{"formula": "Pt (platinum)", "sg": "Fm3̄m, #225", "case": "Fe solute atom at the (111) surface, unreconstructed stepped (332) surface, 12.8 Å wide terraces, close-packed B steps with triangular microfacets, one first-layer Pt at the step bottom replaced by Fe every 8.3 Å along the step", "xc": "DFT-PBEsol", "Fe site moment, m(Fe) [μ_B]": 3.3}